[RPBE//rev-vdW-DF2] the reaction HCHO* → CH2* + O* on Ru(0001) precovered with 2.9 PF3 per nm², 1.02 nm² cell (remark: any barrier to entering the layer is left out): transition-state level on the energy profile, with the gas-phase reactant as zero = 0.40 eV
[rev-vdW-DF2] reaction Mo(CH2CHCH2)Cp(CO)2* → Mo(CH2CHCH)Cp(CO)2* + H* on Mo(110) precovered with 4.6 O per nm², 1.75 nm² cell (remark: this method missed its lab check on clean surfaces' barriers; any barrier to entering the layer is left out): transition-state level on the energy profile, with the gas-phase reactant as zero = -4.30 eV
[optB88-vdW//rev-vdW-DF2] the reaction Ir(CH2CHCH2)(CO)3* → Ir(CH2CHCH2)(CO)2* + CO* on Ir(111) precovered with 5.6 NH per nm², 1.61 nm² cell (remark: the same calculation in rev-vdW-DF2 missed its lab check on clean surfaces' barriers; the layer has a lower arrangement that the search missed; the layer rearranges into a higher form than its reference, and a lower one may exist; the search may have missed a lower arrangement of the layer): transition-state level on the energy profile, with the gas-phase reactant as zero = -2.70 eV
[optB88-vdW//rev-vdW-DF2] decomposition of adsorbed Rh(acac)3 to adsorbed Rh(acac)2 and adsorbed acetylacetonate on the rhodium (211) surface precovered with 5.6 oxygen atoms per square nanometer, 1.78 nm² cell, acac: acetylacetonate (remark: the same calculation in rev-vdW-DF2 missed its lab check on clean surfaces' barriers; any barrier to entering the layer is left out; DFT didn't follow the whole path): transition-state level on the energy profile, with the gas-phase reactant as zero = -0.78 eV